DFT results

## NaInSi2O6 pyroxene, no spin
r2SCAN meta-GGA results
ρ: 4.13 g/cm^3
energy of cohesion: 5.62 eV atom⁻¹
experiment: NaInSi2O6 (pyroxene, C2/c): density = 4.13 g/cm³ (calculated from X-ray cell)

## rhombohedral TlYO2 (R-3m)
r2SCAN+rVV10 results
compression modulus: 99 GPa

## tetragonal Au2NiAl (P4mm)
r2SCAN meta-GGA results
volume: 14.7 Å^3/atom

## rhombohedral ScTi2Mo2Tc2 (R-3m), (01-12) facet
r2SCAN meta-GGA results
surface energy: 2.51 J/m²

## monoclinic La2MnHfO6 (P21/c)
r2SCAN+U results
formation energy: -3.51 eV atom⁻¹

## cubic LiTaIrIn (F-43m)
r2SCAN meta-GGA results
volume: 15.8 Å^3/atom

## tetragonal zirconium diantimonide (P4/nmm), (111) facet
r2SCAN meta-GGA results
work function: 4.43 eV

## rhombohedral MgGa2N2 (R-3m), interstitial H atom
r2SCAN meta-GGA results
H–host binding energy for a single guest atom: -2.01 eV
ΔV on adding one H atom: 2.0 Å^3
net spin moment change of the simulation cell after inserting one hydrogen atom: 1 Bohr magnetons

## RbSbS3 (P21)
r2SCAN meta-GGA results
calculated E_g^dir: 2.02 eV
bandgap calculated with spin–orbit coupling (SOC): 1.97 eV

## tetragonal SrSiP2 (I-42d)
HSEsol results
formation energy: -0.79 eV atom⁻¹

## Sn3SiO4(PO4)2 (P1)
r2SCAN meta-GGA results
formation energy: -2.19 eV atom⁻¹

## monoclinic Sc5Rh2 (C2/c), (111) facet
r2SCAN meta-GGA results
surface energy: 1.25 J/m²